Computed values

When O6 V2 W1 (No. 136) is calculated with r²SCAN+U, the net magnetic moment μ is 0.00 μB per atom.
When hexagonal TaSi2 (calculated at 600 K) is calculated with r2SCAN, the median heat-carrier MFP is 67 nm, the median vg of heat-carrying phonons is 3.8 km s⁻¹ and the median lifetime of the phonons responsible for heat conduction is 16 ps.
We ran r²SCAN with spin–orbit coupling on holes in ZnAl2SeS3 (P1) and found that its thermoelectric power (TEP) at 300 K with doping of 1e+18 per cubic centimetre is 625 uV/K, its thermoelectric power (TEP) at 300 K with doping of 1e+19 per cubic centimetre is 428 uV/K, its thermoelectric power (TEP) at 300 K with doping of 1e+20 per cubic centimetre is 244 uV/K and its thermoelectric power (TEP) at 300 K with doping of 1e+21 per cubic centimetre is 110 uV/K.
When A-site-ordered perovskite TbCu3Fe4O12 is calculated with r²SCAN+U and PBEsol+U, the ε∞ is 15.1, the lattice contribution to the static dielectric constant is 19.5, the optical refractive index is 3.89, the refractive index anisotropy (Δn) is 0.000, the reflectance in the transparent region below the gap is 0.350 and the electronic polarizability is 39.4 Å³ per formula unit.